DFT results

Task: estimate the vdW-DF2 result for antiperovskite Sr3PbO in Pm-3m (-2% biaxial strain in the (110) plane).
Answer: lowest Γ-point phonon frequency excluding acoustic modes (imaginary reported as negative) 58.72 cm-1

Q: What does DFT-PBEsol give for Mg$_3$MoP$_4$ in Pmn2$_1$, orthorhombic (remark: doubtful)?
A: The hole eff. mass (directional harmonic avg.) is 0.750 mₑ.